Calculated properties

With DFT-r2SCAN, we obtain for the (10-11) surface of CoAl6Ge2 (P-62m) (no spin) a surface energy per unit area of 1.00 J m⁻².
With DFT-r2SCAN, we obtain for BaBiBS4(201) surface (C2/m) a surface energy per unit area of 0.20 J m⁻².
With DFT-r2SCAN, we obtain for ordered Mg0.25Zn0.75Se(100) surface (P-43m) a surface energy per unit area of 0.56 J m⁻².
With r2SCAN+U, we obtain for spinel cadmium cobaltite(100) surface (spin-restricted) (remark: may be polar) a surface energy per unit area of 1.99 J m⁻².
Calculations on skutterudite Sn3Ir2S3(31-42) surface with DFT-r2SCAN yield a surface energy per unit area of 1.15 J m⁻².
Calculations on NaSrZrSbO6(211) surface (F-43m) with DFT-r2SCAN yield a surface energy per unit area of 1.55 J m⁻².
With r2SCAN+rVV10, we obtain for Pb2Te3(11-1) surface (C2/c) a surface energy per unit area of 0.31 J m⁻².
With DFT-r2SCAN, we obtain for Mn6FeRh(100) surface (P4/mmm) a surface energy per unit area of 2.02 J m⁻².
Calculations on Ca2Rh12Sb7(0001) surface (P-6) with DFT-r2SCAN yield a surface energy per unit area of 1.36 J m⁻².
Calculations on HfTiAl(10-13) surface (P6_3/mmc) with DFT-PBEsol yield a surface energy per unit area of 2.10 J m⁻².
With DFT-r2SCAN, we obtain for the (100) surface of Gd2AsO5 (P-1) a surface energy per unit area of 0.33 J m⁻².
With DFT-r2SCAN, we obtain for Zr2Fe2Ni5(130) surface (C2/m) a surface energy per unit area of 2.32 J m⁻².
Calculations on the (001) face of tricalcium aluminate (Ca3Al2O6) (I4/mmm) with DFT-r2SCAN yield a surface energy per unit area of 1.01 J m⁻².
Calculations on Ta2Ge(211) surface (I4/mcm) with DFT-r2SCAN yield a surface energy per unit area of 2.18 J m⁻².
Calculations on FeSi-type TcSi(211) surface with DFT-r2SCAN yield a surface energy per unit area of 2.65 J m⁻².
With DFT-r2SCAN, we obtain for the (10-10) surface of Zr3O (R-3c) a surface energy per unit area of 1.94 J m⁻².
Calculations on TiSn2O4(110) surface (P4_2/mbc) with r2SCAN+U yield a surface energy per unit area of 0.27 J m⁻².
Calculations on In4SnSe8(110) surface (P-4) with r2SCAN+rVV10 yield a surface energy per unit area of 0.61 J m⁻².
Calculations on the (10-11) surface of Co3N (P6322) with DFT-r2SCAN yield a surface energy per unit area of 1.77 J m⁻².
With DFT-r2SCAN, we obtain for the (111) face of lanthanum zirconate (La2Zr2O7) (C2/m) a surface energy per unit area of 0.92 J m⁻².
Calculations on LiBiPd2O4(102) surface (P4/nmm) with DFT-r2SCAN (remark: may be polar) yield a surface energy per unit area of 0.86 J m⁻².
With DFT-r2SCAN, we obtain for SrZnGa(0001) surface (P6_3/mmc) a surface energy per unit area of 0.79 J m⁻².
With r2SCAN+rVV10, we obtain for Zn2SiSe4(123) surface (I-4) a surface energy per unit area of 0.73 J m⁻².
Calculations on KPt2(100) surface (Fd-3m) with DFT-r2SCAN yield a surface energy per unit area of 1.03 J m⁻².